Calculated properties

Q: What does SevenNet-0 (machine-learned potential) give for monoclinic NbHf$_{2}$GeO$_{8}$ in C2/m?
A: The bulk modulus is 195 GPa.

Task: estimate the DFT (PBE) result for tetragonal MoMgCd$_{2}$O$_{6}$ in I4/m (remark: without LO-TO splitting).
Answer: maximum zone-center phonon frequency (no LO-TO splitting) 807 cm⁻¹

Q: What does TASK give for ZB indium arsenide ((001) plane strained biaxially by -3%)?
A: The calculated E$_{g}$ (direct) is 0.703 eV.
In the lab, unstrained InAs (zinc blende, F-43m) shows a band gap of 0.36 eV.

Q: What does DFT (PBEsol) give for La2FeAlO6 in I4/m?
A: The calculated density is 7.035 g cm⁻³, the average nearest-neighbour interatomic distance is 2.013 Å, the length of lattice vector a is 5.321 Å, the c lattice constant is 7.614 Å and the average of the 6 shortest interatomic distances from the Fe site is 1.913 Å.

Task: estimate the PBE+D3(BJ) result for tetragonal LiBiOS in P4/nmm (remark: without LO-TO splitting).
Answer: maximum zone-center phonon frequency (no LO-TO splitting) 498 cm⁻¹

Task: estimate the rev-vdW-DF2 result for trigonal Mo$_{2}$W$_{2}$Se$_{3}$Te$_{5}$ in P3m1.
Answer: calculated E$_{g}$ (direct) 0.804 eV

Q: What does DFT (r2SCAN) give for rhombohedral Al$_{2}$AsSb in R3m?
A: The electron effective mass is 0.13 m₀.

Q: What does PET-OMat-S (machine-learned potential) give for rhombohedral silver bismuth selenide ((10-10) plane strained biaxially by +1.6%)?
A: The energy relative to the unstrained structure is 2.800 meV/atom and the mean biaxial stress (tension positive) is 1.106 GPa.